Calculated properties

Compound; Space group; System; Functional; Remark; ⟨v_F⟩ [×10⁵ m/s]
AlB2-type TiB₂; P6/mmm; r²SCAN geometry; PBEsol; -; 6.20
inverse perovskite Sc₃InN; -; r²SCAN geometry; PBEsol; -; 3.47
TaTe₄; P4/mcc; r²SCAN geometry; r²SCAN; without dispersion, so weakly bound layers or chains may lie too far apart; 5.04
NiSi₂P₃; Imm2; r2SCAN-relaxed structure, a < c < b; PBEsol; -; 4.80
YMgIn; P-62m; r2SCAN structure; PBEsol; -; 4.36